Computed values

| crystal | space group | measured | functional | remark | formation energy [eV/atom] |
|---|---|---|---|---|---|
| Nb3CN2 | P-6m2 | - | PBE | - | -0.9 |
| zinc-blende TaC | - | TaC (Fm-3m): formation enthalpy -143.6 kJ/mol (298 K) | WC | doubtful: it includes the strain energy of another functional's geometry | -0.1 |
| BaSrTi2O6 | P4/mmm | - | r2SCAN | doubtful: it includes the strain energy of another functional's geometry | -3.4 |
| BeZn3O4 | Cm | - | AM05 | doubtful: it includes the strain energy of another functional's geometry | -1.8 |